formula & symmetry & functional & remark & result \\
\hline
Sc2FeAl4Si2 & I4/mmm & r²SCAN & - & highest magnon speed 160 km/s \\
RuIrO4 & I41md & r²SCAN & - & highest magnon speed 160 km/s; velocity of the slowest spin waves 65 km/s \\
TaFeGe & P4/nmm, tetragonal & r²SCAN & - & highest magnon speed 19 km/s; velocity of the slowest spin waves 14 km/s \\
AgTeO$_4$ & Pca2$_1$, orthorhombic & r²SCAN & - & highest magnon speed 46 km/s \\
Ti$_2$NbIn$_2$ & C2/m, monoclinic & r²SCAN & The state that began with all its spins parallel has lost its moments, and lies 6.4 meV per spin above this order in r2SCAN, which is far less than parallel spins do in the model. So its spins don't follow the model, and none of these values can be relied on & highest magnon speed 43 km/s \\
BiMnIn$_2$S$_6$ & P2$_1$/m, monoclinic & r²SCAN & - & highest magnon speed 14 km/s \\
ZrFeCoP$_2$ & I$\bar{4}$m2, tetragonal & r²SCAN & - & highest magnon speed 26 km/s \\
Ti4MnPd & P4/mmm & r²SCAN & - & highest magnon speed 20 km/s; velocity of the slowest spin waves 16 km/s \\
SnVSe2 & P63/mmc & r²SCAN & - & highest magnon speed 64 km/s \\
Ti$_4$Nb$_3$Pd & Pmmm, orthorhombic & r²SCAN & The state that began with all its spins parallel has moments of quite other sizes, and lies 6.7 meV per spin above this order in r2SCAN, which is far less than in the model. So its spins don't follow the model, and none of these values can be relied on & highest magnon speed 39 km/s; velocity of the slowest spin waves 25 km/s \\
Mn2ZrWO8 & Cmmm & r²SCAN & - & highest magnon speed 10 km/s \\
Sc2Fe & C2/m & r²SCAN & - & highest magnon speed 34 km/s; velocity of the slowest spin waves 16 km/s \\
Co$_2$MnS$_4$ & Fd$\bar{3}$m, cubic & r²SCAN & - & highest magnon speed 14 km/s \\
TiNbPt$_6$ & P4/mmm, tetragonal & r²SCAN & - & highest magnon speed 20 km/s \\
MgZrCr & P4/nmm, tetragonal & r²SCAN & The state that began with all its spins parallel has lost its moments, and lies 290 meV per spin above this order in r2SCAN, which is far less than parallel spins do in the model. So its spins don't follow the model, and none of these values can be relied on & highest magnon speed 160 km/s \\